DFT results

cubic VCr3 (space group Fm-3m, cubic) by vdW-DF2 => computed band gap 0.00 eV